Zr6PtSn [Pm-3, cubic] was studied in DFT-PBEsol, where its lowest optical-branch frequency at the BZ center (negative for an imaginary mode) equals 91.77 cm^-1.

Ca2NiO3F [P4/nmm, tetragonal] was studied in DFT-PBEsol, where its lowest optical-branch frequency at the BZ center (negative for an imaginary mode) equals 41.98 cm^-1.

Sb4Te2S [R-3m, rhombohedral] was studied in DFT (LDA), where its lowest optical-branch frequency at the BZ center (negative for an imaginary mode) equals 39.27 cm^-1.

Within PET-MAD-S 1.6 (machine-learned potential), Ag5Sn2 [P-1] is found to have a lowest optical-branch frequency at the BZ center (negative for an imaginary mode) of 61.00 cm^-1.

Within MACE-MPA-0 (machine-learned potential), TaCo4 [I4/m] (remark: doubtful: it relaxed to a cell whose proportions differ from the given one's by over 8%) is found to have a lowest optical-branch frequency at the BZ center (negative for an imaginary mode) of 135.0 cm^-1.

hexagonal La2O3 (+1% (11-20) biaxial strain) was studied in DFT-PBEsol, where its lowest optical-branch frequency at the BZ center (negative for an imaginary mode) equals 101.5 cm^-1, its relative permittivity εr (electronic contribution, averaged over directions) equals 4.853 and its long-wavelength refractive index n∞ averaged over polarisation directions equals 2.203. Experiment gives unstrained La2O3 (P-3m1) an electronic permittivity of 4 (refractive index squared) and a refractive index of 2.03 (at 589 nm).

Within MACE-MPA-0 (machine-learned potential), Ru3IrCo3 [R3m, rhombohedral] is found to have a lowest optical-branch frequency at the BZ center (negative for an imaginary mode) of 60.26 cm^-1.

Within DFT-PBEsol, Ru2Pt4CoCu [C222, orthorhombic] is found to have a lowest optical-branch frequency at the BZ center (negative for an imaginary mode) of 87.13 cm^-1.

Pd5Ag2S [I4mm, tetragonal] was studied in DFT-PBEsol, where its lowest optical-branch frequency at the BZ center (negative for an imaginary mode) equals 58.20 cm^-1.

Within rVV10, C7H3F2N [P21/m] (at 1 GPa) is found to have a lowest optical-branch frequency at the BZ center (negative for an imaginary mode) of 43.34 cm^-1.

Cs3Cl2Br [P-6m2] was studied in DFT-PBEsol, where its lowest optical-branch frequency at the BZ center (negative for an imaginary mode) equals 34.78 cm^-1, its relative permittivity εr (electronic contribution, averaged over directions) equals 2.584, its long-wavelength refractive index n∞ averaged over polarisation directions equals 1.607 and its optical birefringence (extraordinary minus ordinary) equals 0.036.

CaRhFeGe2 [I-4m2, tetragonal] was studied in PET-OMat-S (machine-learned potential), where its lowest optical-branch frequency at the BZ center (negative for an imaginary mode) equals 126.0 cm^-1.